We ran rev-vdW-DF2 on CH$_{2}$CH* → C$_{2}$H$_{2}$* + H* on the Si-terminated CoSi$_{2}$(111) surface (remark: not checked against measurements) and found that its reaction energy for separately adsorbed reactants and products is -0.07 eV.
When a Cl atom (bonded to Al of the surface) of reacted HfCl4 (split into Cl3Hf (on Al and O) and Cl (on Al)) on clean amorphous Al$_{2}$O$_{3}$ surface (surface coverage 0.90 nm⁻²) is calculated with PBEsol ΔSCF on r²SCAN+rVV10 geometries (remark: not checked against measurements; one small patch, and a learned potential made the glass; other products may be lower), the Cl 2p3/2 XPS chemical shift referenced to the Cl atom bonded to Hf in the free HfCl$_{4}$ molecule is -1.87 eV.
We ran LDA on tetragonal (P42/nmc) Hf0.5Zr0.5O2 (clamped to the polar phase's (001) plane at +1% biaxial strain, in its own lowest orientation, one quasi-random Hf16Zr16O64 cell) (remark: not checked against measurements) and found that its shortest cell edge in the pseudocubic setting is 4.988 angstrom, its intermediate pseudocubic lattice constant is 5.047 angstrom and its longest pseudocubic lattice constant is 5.250 angstrom.
When the reaction Rh(hfac)(CO)2(g) + 1/2 Al(CH3)3(g) → Rh(s) + 1/2 Al(hfac)(CH3)2(g) + 1/2 Hhfac(g) + 1/4 C2H4(g) + 2 CO(g) (Hhfac: hexafluoroacetylacetone (enol), hfac: hexafluoroacetylacetonate) is calculated with r²SCAN+rVV10//rev-vdW-DF2 (remark: this method missed its lab check, putting depositions too far uphill), the electronic energy of reaction is 0.55 eV, the Gibbs free energy of reaction at 200 °C and 1 bar partial pressure of each gas is -0.70 eV, the Gibbs free energy of reaction at 300 °C and 1 bar partial pressure of each gas is -0.94 eV and the Gibbs free energy of reaction at 400 °C and 1 bar partial pressure of each gas is -1.17 eV.
When an O atom (bonded to 4 In and 1 Zn at 2.05 to 2.63 Å) in a-InGaZnO (In:Ga:Zn = 5:1:6) (undefected host, quenched structure no. 3) is calculated with r²SCAN with semicore states (remark: such values missed their lab check; a learned potential made the glass), the C_Q(¹⁷O) is 1.15 MHz.
We ran rev-vdW-DF2 on one P solute atom at a substitutional site 1.9 Å under the FM Co(0001) surface (remark: this method missed its lab check on pure metals) and found that its E$_{f}$(P_Co) vs. PH$_{3}$(g) − 3/2 H$_{2}$(g) and FM solid Co is -0.69 eV and its solute segregation energy (zero at the corresponding site 4.0 Å deep, negative where this site is more stable) is 0.19 eV.
We ran ωB97M-V//ωB97X-D3(BJ) on the gas-phase dissociation CH2FBr → CH2Br + F (remark: not checked against measurements) and found that its D_0 is 4.70 eV.
When atomic Cl adsorbed on graphite(0001) (coverage 0.77 per nm²) is calculated with rev-vdW-DF2//r²SCAN+rVV10 (remark: not checked against measurements), the ΔE$_{ads}$ (negative means binding) is -1.03 eV and the E$_{ads}$ (vs. ½ Cl$_{2}$) is 0.38 eV.
When a Ga atom (bonded to 4 O; 2.93 Å from the defect) at an O vacancy (charge +2; the missing O was bonded to 2 Ga and 1 Zn; nearest metals Zn at 2.1 Å, Ga at 2.7 Å, Ga at 2.9 Å, Ga at 3.3 Å and Ga at 3.3 Å) in a-InGaZnO (In:Ga:Zn = 1:2:1) is calculated with r²SCAN (remark: not checked against measurements; a learned potential made the glass; includes a lasting rearrangement of the glass; without the cell's charged background, about 0.2 eV higher per unit of positive charge; with the core hole its sign may differ), the ΔE$_{B}$(Ga 1s, initial state) with respect to the pristine-film Ga average is 0.38 eV and the initial-state Ga 1s core-level binding energy shift relative to the same atom in the defect-free structure is 0.33 eV.
When CSi (F$\bar{4}$3m) ((111)[$\bar{1}$$\bar{1}$2] shear loading, all other σ$_{ij}$ = 0) is calculated with RPBE, the τ$_{true}$ at shear strain γ = 1.4% is 2.15 GPa, the τ$_{true}$ at shear strain γ = 3.5% is 5.55 GPa, the τ$_{true}$ at shear strain γ = 7% is 11.6 GPa, the τ$_{true}$ at shear strain γ = 10.5% is 18.1 GPa, the τ$_{true}$ at shear strain γ = 14% is 24.8 GPa and the τ$_{true}$ at shear strain γ = 17.5% is 31.5 GPa.
We ran DD-RSH-CAM on Mo on Be's site in wurtzite BeO (P63mc) and found that its distance between Mo and its nearest neighbor O in the -3 charge state is 2.09 angstrom, its off-centre displacement of the Mo atom at charge -3 is 0.41 angstrom, its distance between Mo and its nearest neighbor O in the -4 charge state is 2.02 angstrom and its off-centre displacement of the Mo atom at charge -4 is 0.20 angstrom.
We ran optB88-vdW//rev-vdW-DF2 on surface decomposition of SiClF* to SiF* + Cl* on the Si termination of tetragonal-phase WSi$_{2}$(112) (remark: the same calculation in rev-vdW-DF2 missed its lab check) and found that its forward activation barrier from the adsorbed reactant is 0.34 eV.
We ran r²SCAN on V on Al's site at the intrinsic stacking fault on (111) in Al (Fm-3m) (remark: this method missed its lab check; the reference site may not be converged) and found that its Δγ per 1% of sites (dilute random solution estimate) is -1.3 mJ/m².
We ran r²SCAN+rVV10 on atomic H adsorbed on hydroxylated rutile SnO2(110), with 4.7 terminal OH and 4.7 bridging OH per nm² (coverage of 0.78 nm⁻²) (remark: a self-trapped state could be lower; the gap nearly closes, so it's sensitive to the cell and method; a bond of the surface opens) and found that its Q$_{Bader}$(adsorbate), net is 0.60 e, its vacuum level shift upon adsorption is -0.96 eV and its adsorbate spin magnetic moment from Hirshfeld partitioning (absolute value) is 0.00 Bohr magnetons.
When the Al adatom on Al/Cu-terminated D513 Cu2Al3(10-10) (ideal cut, lowest-energy termination) is calculated with r²SCAN (remark: this method missed its lab check on pure metals' adatoms; this ideal face wouldn't be stable in equilibrium), the E$_{m∥}$, migration barrier in the [010] direction is 1.18 eV and the migration energy E$_{m}$ for motion across [010] is 0.69 eV.
When hcp Mg (P63/mmc) (r2SCAN structure) is calculated with HSE06, the G/A (ballistic) across (0001) is 0.738 ×10¹⁵ S/m², the G/A (ballistic) across (10$\bar{1}$0) is 0.700 ×10¹⁵ S/m², the G/A (ballistic) across (11$\bar{2}$0) is 0.709 ×10¹⁵ S/m² and the G/A (ballistic) across (10$\bar{1}$1) is 0.725 ×10¹⁵ S/m².